{"compound": "low-density amorphous structure of InGaZnO₄ at 4.75 grams per cubic centimetre", "system": "In atom (bonded to 5 O; 3.10 Å from the defect) at an O vacancy holding one H (charge +1; as H on metal; the missing O was bonded to 1 Ga and 2 Zn; nearest metals Ga at 1.8 Å, Zn at 2.1 Å, Zn at 2.8 Å, In at 3.1 Å and Ga at 3.7 Å)", "method": "r²SCAN", "remark": "such values missed their lab check, which had only other elements; a learned potential made the glass", "C_Q(¹¹⁵In) [MHz]": -141, "EFG asymmetry parameter η": 0.72}
{"compound": "antipolar orthorhombic (Pbca) ZrO2 with Ca on 3.12% of the cation sites, compensating vacancies on 1.56% of the O sites and uncompensated vacancies on 1.56% of the O sites", "system": "stress-free, one quasi-random Zr31CaO62 cell", "method": "r²SCAN+rVV10", "mean net Bader charge of Ca [e]": 1.58, "mean net Bader charge of Zr [e]": 2.65, "mean net Bader charge of O [e]": -1.35}